We ran DFT-r2SCAN on C in the Σ = 5 (310) symmetric tilt boundary of fcc Cu, tilt axis [001] (interstitial segregant, 4.95 atoms/nm² of boundary) and found that its shortest C-Cu distance is 1.82 Å, its Bader charge of the C solute is -1.08 e and its expansion normal to the boundary, relative to the clean one is 0.28 Å.